SbSeCl (P63mc, no. 186), substitutional arsenic impurity at the selenium site, 1 in 18
functional: r2SCAN+D3(BJ)
energy of substitution: 1.3 eV

In5Ga3P3As5 (Pmm2), neutral In vacancy (next to 3 As and 1 P), 32-atom cell, from the pure elements
functional: r2SCAN+rVV10
E_form: 3.8 eV

ordered W0.25Mo0.75Se1.75Te0.25 (Pm, no. 6), neutral molybdenum monovacancy (next to 6 Se), 24-atom cell, from the pure elements
functional: MACE-MPA-0 (machine-learned potential)
remark: doubtful: it includes the strain energy of another functional's geometry
E_form: 3.6 eV

scheelite ZrGeO4, substitutional gallium impurity at the zirconium site, 1 in 8
functional: SCAN+rVV10
remark: doubtful: it includes the strain energy of another functional's geometry
energy of substitution: 9.2 eV

MgSc2SnO6 (R3), Cu substituting for Mg, 1 in 4
functional: DFT (PBEsol)
energy of substitution: 5.3 eV

thortveitite-type In2Si2O7, substitutional tellurium impurity at the indium site, 1 in 10
functional: r2SCAN+SOC
remark: doubtful: a missing or small moment may come from starting with too little spin, or none
energy of substitution: 4.8 eV

ErH3O3 (P63/m, no. 176)
functional: HISS
remark: not the ground state
maximum atom-resolved spin moment: 2.978 μB

ThPbI5Br (Cc, no. 9), substitutional tantalum impurity at the thorium site, 1 in 4
functional: DFT (PBEsol)
M_tot per cell: 1 μB
maximum atom-resolved spin moment: 0.514 μB

ordered ReS1.5Se0.5 (P-1, no. 2), atomically thin sheet, 1 layer
functional: rev-vdW-DF2
electron affinity: 4.6 eV

ordered Sn0.4Ge0.6Te (R3m, no. 160)
functional: rVV10
K0: 33 GPa

Cs2MoOBr5 (100) surface (I4mm, no. 107), 7.5 Å film
functional: DFT-LDA
magnetic moment: 0.1 μB per atom

beta1-Cu3Al (Fm-3m), Cr substituting for Al, 1 in 8
functional: DFT (r2SCAN)
remark: doubtful
energy of substitution: 1.4 eV

AlVO4 (F-43m), Se substituting for O, 1 in 16
functional: DFT (r2SCAN)
computed largest energy gap near the Fermi level: 2.448 eV
computed E_LUMO − E_HOMO: 2.448 eV

AlGa4NP4 (P1, no. 1)
functional: DFT (PBEsol)
formation energy from the elements: -0.4 eV atom⁻¹

Rb2CuAuI4Br2 (Fmmm, no. 69)
functional: DFT (PBEsol)
formation energy from the elements: -0.9 eV atom⁻¹

La2AsSe (I41/amd), (001) surface, 9.1 Å film
functional: rev-vdW-DF2
remark: doubtful: it includes the strain energy of another functional's geometry
surface energy: 0.7 J/m^2

Ag5Al (11-20) surface (P-3m1, no. 164), 8.7 Å film
functional: SCAN+rVV10
remark: doubtful
DOS within ~0.2 eV of EF: 0.368 states/eV per atom

BeZn3O4 (Pmn21), Cd substituting for Zn (site 2 of 2), 1 in 12
functional: PBE0+SOC
computed largest energy gap near the Fermi level: 3.975 eV
computed E_LUMO − E_HOMO: 3.975 eV

Hg6Zn3Cd3Se4Te8 (C2, no. 5)
functional: Stillinger-Weber (force field)
V/N: 30 Å3/atom

Sc4AuSe3 (010) surface (P2/c, no. 13), 7.7 Å film
functional: PET-MAD-S 1.6 (machine-learned potential)
surface energy: 1.3 J/m^2

16H polytype of CdI2 (P63mc, no. 186), atomically thin sheet, 3 layers
functional: HSE06+D3
electron affinity: 3.6 eV

Cu2CrSe4 (I-42m, no. 121), atomically thin sheet, 3 layers
functional: HISS
computed Eg (direct): 1.295 eV

Ba3Cu2Fe2O5Se2 (I4/mmm, no. 139), neutral iron-on-copper antisite defect, 28-atom cell, from the pure elements
functional: DFT (PBEsol)
remark: not the ground state
E_form: 0.6 eV

Zr2AuAg (110) surface (P4mm, no. 99), 9.8 Å film
functional: DFT (r2SCAN)
surface energy: 1.6 J/m^2

Y2Pt4CuGe3 (P-4m2, no. 115), neutral platinum monovacancy (site 2 of 3), 30-atom cell, from the pure elements
functional: hybrid DFT (HSE06)
remark: doubtful: it includes the strain energy of another functional's geometry
E_form: 1.4 eV

Zr6Fe7 (R-3m, no. 166)
functional: PET-OMat-S (machine-learned potential)
Hill shear modulus: 47.26 GPa
Young's modulus (Voigt–Reuss–Hill average): 124.2 GPa
single-crystal elastic constant C11: 185.8 GPa
single-crystal elastic constant C12: 84.87 GPa
single-crystal elastic constant C13: 74.23 GPa
single-crystal elastic constant C33: 166.7 GPa

KNaCdPbS4 (C2, no. 5)
functional: DFT (PBEsol)
remark: doubtful: it relaxed to a cell whose proportions differ from the given one's by over 8%
V/N: 27 Å3/atom

Zr5Ti3N8 (P4/mmm)
functional: hybrid DFT (HSE06)
DOS within ~0.4 eV of EF: 0.310 states/eV per atom

double perovskite Ba2InTaO6, substitutional strontium impurity at the barium site, 1 in 8
functional: DFT (PBEsol)
a-axis length: 8.256 Å
mean distance between the dopant and its 12 nearest neighbours: 2.894 Å
ΔV/V (per-atom volumes): -0.522 %

WAs4 (C2/c, no. 15)
functional: DFT (r2SCAN)
computed bandgap energy: 0.0 eV

Sn3Ge3Se5Te (P3m1, no. 156), neutral germanium-on-tin antisite defect (site 2 of 3), 36-atom cell
functional: hybrid DFT (HSE06)
computed largest energy gap near the Fermi level: 0.340 eV
computed E_LUMO − E_HOMO: 0.340 eV

Ag2Cr2SiS6 (C2/m, no. 12)
functional: HSE12
remark: not the ground state
magnetic moment: 0.5 μB per atom